Calculated properties

crystal & symmetry & system & theory & remark & ionization potential (IP) [eV] & lab value \\
\hline
orthorhombic Ga$_{3}$PSb$_{2}$(100) surface & Imm2, no. 44 & 4.2 Å thick film & DFT (PBEsol) & - & 5.03 & - \\
wurtzite InAs(10$\bar{1}$0) surface & P6$_{3}$mc, no. 186 & 3.8 Å thick film & RPBE & - & 5.04 & InAs (F-43m): ionisation energy = 5.3 eV (photoemission threshold) \\
α-quartz SiO$_{2}$(0001) surface & P3$_{2}$21, no. 154 & 12.7 Å thick film & PBE+D3(BJ) & - & 8.35 & SiO2 (amorphous): ionisation energy = 9.4 eV \\
orthorhombic Ta$_{2}$O$_{5}$(010) surface & Pmmn, no. 59 & 19.7 Å thick film & DFT (PBE) & - & 5.61 & - \\
rhombohedral InGa$_{3}$AlP$_{5}$(11$\bar{2}$0) surface & R3m, no. 160 & 7.8 Å thick film & DFT (r2SCAN) & - & 5.66 & - \\
monoclinic Ga$_{3}$PAsSb(010) surface & Cm, no. 8 & 4.1 Å thick film & DFT (PBEsol) & - & 5.17 & - \\
rhombohedral Ca$_{2}$NF(11$\bar{2}$0) surface & R$\bar{3}$m, no. 166 & 3.5 Å thick film & PBE+D3 & - & 2.56 & - \\
ZnCl2 & P42/nmc & sheet, 3 layers & vdW-DF-cx & - & 7.70 & - \\
W2Se3Te & C2/m & sheet, 1 layer & DFT (LDA) & doubtful & 5.35 & - \\
monoclinic Na$_{2}$PS$_{3}$(110) surface & C2/m, no. 12 & 5.6 Å thick film & LAK & - & 5.34 & - \\
trigonal WSeS & P$\bar{3}$m1, no. 164 & sheet, 3 ML & LAK & doubtful & 4.58 & - \\
trigonal SrCd$_{2}$Sb$_{2}$(11$\bar{2}$0) surface & P$\bar{3}$m1, no. 164 & 4.7 Å thick film & DFT (r2SCAN) & - & 4.58 & - \\